At the GGA-PBEsol level, Ba2MgInZn2Ga4 in C222, no. 21 (biaxial ε∥ = -0.5%, (001) plane) shows a V/N of 22.8 Å3/atom.